{"compound": "monoclinic ordered GaSe0.75S0.25", "space_group": "Cm", "system": "+0.75% shear strain between [010] and [100]", "method": "rev-vdW-DF2", "electron effective mass m* [mₑ]": 0.12}